At the HISS level, Mo on Al's site near the interface of amorphous Al2O3 on monolayer MoS2 (2.9 Å into the amorphous Al2O3 from interface 1, at a site bonded to 4 O) (remark: one site in one model; not converged with the cell's size; the same calculation in HSE06 missed its lab check) shows an effective correlation energy U_eff at charge state +2 of 1.72 eV.
At the PBE0-D3(BJ)//ωB97X-D3(BJ) level, the gas-phase dissociative ionization e⁻ + Se(NH2)(OtBu) → Se(NH2) + OtBu⁺ (rearranged) + 2 e⁻ (remark: not checked against measurements) shows a thermodynamic threshold (T = 0 K) of 8.07 eV.
At the r²SCAN+rVV10 level, Re/α-Al₂O₃(0001) (single adatom, clean surface) (remark: this method missed its lab check on metal adatoms) shows an adatom binding energy relative to the free atom (negative = bound) of -1.697 eV.
According to DD-PBE0, interstitial H in amorphous Sn-Zn oxide (Sn:Zn = 1:1) (remark: a learned potential made the glass; not checked against measurements; leaves out levels buried in the valence band; some of its traps are shallow in r2SCAN, and may ionise in a larger cell) has a σ over sites of the occupied KS defect-level energy (q = -1, OH beside two trapped electrons) of 0.46 eV.
At the ωB97M-V/SMD//B3LYP-D4 level, the aqueous cleavage of the Si-N bond of Si(NH2)3-N(SiH3)2 (a cluster model of silicon nitride) by HF with H3PO4 (3 further explicit waters, etchant at 1 mol/L, its parts already together, associative path) (remark: this method missed its lab check) shows an electronic energy of the tenth transition state relative to the separated reactants (Si-N breaks) of -156.5 kJ/mol.
At the r²SCAN+rVV10 on rescaled rev-vdW-DF2 geometries level, B in a subsurface interstitial site below the Al-terminated (110) face of TiAl in the γ phase (indices of the four-atom cell, 1.5 B atoms/nm², most stable site 2.15 to 5 Å deep) (remark: the same calculation in rev-vdW-DF2 missed its lab check on pure metals; the slab may have a lower magnetic state) shows an incorporation energy of B with μ_B = E(BH₃) − 3/2 E(H₂) (gas-phase molecules, negative when exothermic) of -0.77 eV and a relative energy vs. surface B of -0.44 eV.
At the rev-vdW-DF2 level, the reaction Ir(C2H4)2(Cp)* → Ir(cyclo[CCHCHCHCH])(C2H4)2* + H* on Ir(211) (remark: this method puts whole depositions too far uphill; an adsorbate's ring lies on the surface, and has nearly left its metal) shows a ΔE_rxn (species adsorbed separately) of -0.74 eV.
According to DD-r²SCAN, substitutional Zr on the Mg site in B1 MgO (net spin 0 μB at charge +2 and 1 μB at charge +1) (remark: the carrier changes its orbital on the way; such barriers missed their lab check, and real ones can be far lower) has an activation barrier for capture of an electron at charge +2, Marcus model of 0.32 eV.
According to transition-state theory on rev-vdW-DF2//r²SCAN+rVV10, the etch step PF3(g) → F (on 1 Ni) + PF2 (on 1 O), which forms POF2, where the POF2 is held as an anion (PF3 breaking its P-F bond) on bare (100) facet of NiO (1.38 nm² cell) (remark: not checked against measurements; no Hubbard U; this method's largest rise lies between other states) has a log10 k (k in s⁻¹) at 25 °C, starting from an intermediate of 1.3, a log10 k (k in s⁻¹) at 250 °C, starting from an intermediate of 6.6 and a log10 k (k in s⁻¹) at 600 °C, starting from an intermediate of 9.4.
According to TASK, near-interfacial V_O defect with one N atom added, a-HfO₂ on a-SiO₂ (2.0 Å into the amorphous HfO2 from interface 1) (remark: one site in one model; the glass itself may hold the carrier; the same calculation in HSE06 missed its lab check) has a thermodynamic transition level ε(+2/-1) relative to the valence band maximum of amorphous HfO₂ of 0.82 eV.
At the r²SCAN ΔSCF on r²SCAN+rVV10 geometries level, an N atom (bonded to 2 C and Ta; N-C 1.45 to 1.46 Å, N-Ta 1.98 Å) of intact adsorbed Ta(NMe2)5 on Si(100)-(2×1) with one OH and one H coadsorbed on each dimer in a non-alternating arrangement along the row (coverage 0.85 per nm²) (remark: not checked against measurements; the surface is metastable, as it has a lower form) shows a N 1s core-level shift vs. N bonded to 2 C and Ta in gas-phase Ta(NMe2)5, averaged over 5 such atoms of -0.22 eV, an initial-state N 1s binding energy shift vs. N bonded to 2 C and Ta in gas-phase Ta(NMe2)5, mean of 5 such atoms of 0.78 eV and a final-state (screening) part of the N 1s shift relative to N bonded to 2 C and Ta in gaseous Ta(NMe2)5, a mean over 5 such atoms of -1.00 eV.
According to HSE06 ΔSCF on r²SCAN geometries, substitutional F on the O site neighboring substitutional La on the Zr site in ordered Hf₀.₅Zr₀.₅O₂ [#7] (polar orthorhombic phase, Hf and Zr in alternate (001) planes, charge 0, on the O site with 2 Zr at 2.04 to 2.16 Å and 1 Hf at 2.13 Å, atom: F with 1 Hf at 2.11 Å, 1 Zr at 2.21 Å, 1 La at 2.27 Å and 4 O at 2.33 to 2.70 Å, part of the defect) (remark: such values missed their lab check, which had only other elements) has a F 1s core-level shift with respect to F_O in the +1 charge state of -0.03 eV.
According to LAK on r²SCAN geometries, an O atom (bonded to 4 In; to 3 In without the defect; 3.02 Å from the defect) at an O vacancy with one H 3.2 Å away (charge -1; as H on metal; the missing O was bonded to 3 In and 1 Ga; the metals nearest to the vacant site are Ga at 1.7 Å, In at 1.8 Å, In at 2.5 Å, Ga at 3.6 Å and Ga at 3.7 Å) in amorphous In-Ga mixed oxide with a molar In-to-Ga ratio of 1:1 (remark: such values missed their lab check; a learned potential made the glass; metals trap two of the electrons, and in HSE06 such forms are almost never as stable as charge +1) has a C_Q(¹⁷O) of -3.14 MHz.
At the GGA-PBEsol level, a 3-atom Nb cluster on α-cristobalite SiO2(101) with 2.4 OSiMe3 and 2.4 OH per nm² (lowest form found, unreacted with the surface) (remark: the same calculation in r2SCAN+rVV10 missed its lab check; may include a change of the surface itself; an atom lies within the surface; rests on an intact structure that is metastable against reacting with the surface; a cluster reacted with the surface in this method; the heaped form may be barely stable, or a saddle) shows an energy per atom relative to the bulk metal of 3.68 eV.
According to RPBE//rev-vdW-DF2, an adlayer of dmap on Al/Cu-terminated η2-CuAl(001) (axes b < c < a) (1.48 nm² cell, dmap: 1-dimethylamino-2-propoxide) (remark: not checked against measurements; lies above a mixture of thinner and denser layers in rev-vdW-DF2) has a mean formation energy per adsorbate at 3.4 per nm², referenced to CH₄(g), H₂O(g), NH₃(g) and H₂(g) of 5.58 eV.
According to HSE06, substitutional Fe on the Zr site in monoclinic ZrO₂ [#14] (net spin 5 μB at charge +1 and 4 μB at charge 0) (remark: the spin is unsure) has a charge-state transition level (+/0) referenced to the VBM of 0.76 eV and a charge-state transition level (+/0) under the CBM of 4.53 eV.
At the harmonic transition-state theory on rev-vdW-DF2 level, the reaction Ru(dmpd)2* → Ru(dmpd)* + dmpd* on Ru(10-11) (dmpd: 2,4-dimethylpentadienyl) (remark: this method missed its lab check on barriers; the path may rise further; only an estimate, as no saddle converged) shows a log10 of the forward rate coefficient in s⁻¹ at 200 °C of 11.2, a log10 of the forward rate coefficient in s⁻¹ at 300 °C of 11.5, a log10 of the forward rate coefficient in s⁻¹ at 400 °C of 11.7 and a log10 of the reverse rate constant in s⁻¹ at 300 °C, per site at unit coverages of -23.3.
At the rev-vdW-DF2 level, SnSSe(S-Sn-Se)/HfSe₂ in AbC BcA stacking, SnSSe on top and its atoms listed from the bottom (sites lettered from the bottom, anions in capitals, strained to a common lattice) (remark: not checked against measurements) shows an E_VBM − E_vac (top side) of -5.505 eV and an E_CBM w.r.t. the vacuum above the top surface of -5.352 eV.
According to DD-RSH-CAM, C on La's site in rhombohedral LaAlO3 [R-3c] has a d_min(C–O), q = +1 of 1.26 Å, a C off-site displacement, q = +1 of 1.63 Å, a d_min(C–O), q = -1 of 1.33 Å, a C off-site displacement, q = -1 of 1.12 Å, a d_min(C–O), q = -2 of 1.50 Å and a C off-site displacement, q = -2 of 1.17 Å.
At the r²SCAN+rVV10 level, a surface N atom (bonded to 3 Ti, and to In of the adsorbate; level with the adsorbate-free surface's top heavy atom) beside the adsorbed product of the step N-H* + InMe3 → N-InMe2* + CH4 on NH/TiN(111) (1 ML, bulk-continuation N sites) (coverage 1.08 per nm²) (remark: an idealized termination; the product may have lower forms) shows a smallest bond length d(N–Ti) of 1.95 Å, a longest N-Ti bond distance of 2.03 Å and a N–In(ads) bond length of 2.15 Å.
At the HSE06 on r²SCAN geometries level, a Ga atom (bonded to 4 O at 1.79 to 1.89 Å) (the lower in coupling of 2 such) in amorphous Ga-Zn mixed oxide with a molar Ga-to-Zn ratio of 5:1 (defect-free, quenched sample 3) (remark: such values missed their lab check; a learned potential made the glass) shows a ⁷¹Ga quadrupolar coupling constant C_Q of -26.6 MHz.
At the HSE06 ΔSCF on r²SCAN+rVV10 geometries level, a C atom (in C4H13N2Si; bonded to 3 H and N; one of 4 alike) of the adsorbed product of the step SiH(NMe2)3 → SiH(NMe2)2* + NMe2* on clean Ge(100)-p(2×2) with buckled dimers (coverage 0.78 per nm²) (remark: not checked against measurements; the product may have lower forms) shows a C 1s core-level shift relative to C bonded to 3 H and N in gas-phase SiH(NMe2)3 of -0.36 eV.
According to r²SCAN-D4//ωB97X-D3(BJ), the reactant complex of the gas-phase protolysis PtCl2(CO)2 + CH3SH → Pt(CH3S)Cl(CO)2 + HCl (singlet) (remark: not checked against measurements) has an enthalpy at 298 K with respect to the infinitely separated reactants of -22.7 kJ/mol.
According to PBEsol with a finer k-mesh on r²SCAN+rVV10 geometries, a shorted capacitor of polar (Pca21) ZrO2 (111) between Ru(0001) electrodes (6 cation planes thick, hcp Ru strained to fit the film, abrupt single-domain model, polarization counted from cubic fluorite, with 1/2 O added for each outermost cation at its top interface) (remark: not checked against measurements) has a Eup − E_down per unit area of -0.52 J/m^2.
At the HSE06 ΔSCF on r²SCAN geometries level, an O atom (neighbours Zn at 1.95 Å (which has 4 O), Zn at 1.99 Å (4 O), Zn at 2.05 Å (4 O), Ga at 2.14 Å (4 O); 2.55 Å from the defect) at an O vacancy holding one H (charge +1; as H on metal; the missing O was bonded to 2 In, 1 Ga and 1 Zn; nearest metals Ga at 1.7 Å, In at 2.2 Å, In at 2.5 Å, Zn at 2.5 Å and Ga at 3.2 Å) in amorphous 2:1:3 indium-gallium-zinc oxide (remark: not checked against measurements; a learned potential made the glass; without the cell's charged background, about 0.2 eV higher per unit of positive charge) shows a ΔBE(O 1s) relative to the O mean in the defect-free film of 0.05 eV.
According to r²SCAN+rVV10, CoCp(CO)2 adsorbed on Si0.5Ge0.5(100), with OH on each dimer's Si and H on its Ge, on alternate sides of the row (coverage 0.82 per nm², intact) (remark: one random arrangement of the alloy) has a q_ads (Bader, net) of 0.04 e and a vacuum level shift upon adsorption of -0.35 eV.
At the rev-vdW-DF2 level, the decomposition of surface-bound PtF₆ to surface-bound PtF₅ and F on Si-terminated PtSi(011) (b < a < c) bearing an Pt precoverage of 17.7 per nm² (1.58 nm² cell) (remark: this method missed its lab check on clean surfaces' barriers) shows an Ea from the adsorbed reactant of 0.83 eV, a transition-state energy relative to the gas-phase reactant of -2.89 eV and a coverage-induced shift of the transition-state energy from its clean-surface value, both relative to the gas phase of 3.50 eV.
According to binary-encounter-Bethe (BEB) theory on G0W0 levels//ωB97X-D3(BJ), gaseous PdCl2(cod) (name: dichloro(1,5-cyclooctadiene)palladium) (remark: not checked against measurements) has an ionization rate constant Kiz for Maxwellian electrons at Te = 2 eV of 1.1e-15 m³/s, an ionization rate constant Kiz for Maxwellian electrons at Te = 3 eV of 8.4e-15 m³/s, an ionization rate constant Kiz for Maxwellian electrons at Te = 5 eV of 5.1e-14 m³/s and an ionization rate constant Kiz for Maxwellian electrons at Te = 10 eV of 2.5e-13 m³/s.
At the TASK on r²SCAN geometries level, MgZnO2 (Pmc21) with In on 12.5% of the Zn sites (2.6×10²¹ cm⁻³) (ordered alloy, periodic array of neutral dopants, at the undoped r2SCAN lattice, no spin-orbit coupling) (remark: the same calculation in HSE06 missed its lab check) shows a m*_opt along a (rigid-band model of the undoped host at the same electron density) of 0.585 m₀, a rigid-band optical effective mass of the undoped host along the b axis at the same electron density of 0.621 m₀ and an optical effective mass along the c axis (undoped host, rigid bands, same electron concentration) of 0.593 m₀.
According to PBEsol on r²SCAN geometries, Ni diffusion via vacancies in CoSi₂ [#225] (starting from Ni on Si's site and a vacancy of Si, whose lowest pair has Ni moved to Co's site) (remark: not checked against measurements; the host rearranges differently round the pair and the lone vacancy) has an Eb(solute–vacancy), with Eb > 0 for attraction of 0.42 eV.
According to rev-vdW-DF2//r²SCAN+rVV10, SiMe4 adsorbed on bare rutile SnO2(110) (coverage 0.78 per nm², intact) (remark: not checked against measurements; depends on the slab's thickness) has an electronic adsorption energy ΔE_ads, exothermic negative of -0.90 eV.
At the r²SCAN+rVV10 level, a Cl atom (bonded to Ti of the surface) of reacted SiMe3Cl (split into C3H9Si (on O) and Cl (on Ti)) on clean rutile TiO₂(110) surface (coverage 0.87 per nm²) (remark: other products may be lower) shows a r(Cl_ads–Ti_surf) of 2.24 Å and a vertical position with respect to the top non-H surface atom prior to adsorption of 1.2 Å.